r2SCAN+rVV10 run on Al2CuNi3 (#123), (110) slab, 6.1 Å film finished: γ_surf = 2.01 J/m²
PBEsol run on GeV5 (#65), (100) slab, 4.1 Å film finished: γ_surf = 2.47 J/m²
WC run on Pd5Sn (#67), (110) slab, 4.5 Å film (remark: doubtful: it includes the strain energy of another functional's geometry) finished: γ_surf = 1.55 J/m²
r2SCAN+SOC run on Ir2PdSi2 (#127), (100) slab, 17.5 Å film finished: γ_surf = 2.19 J/m²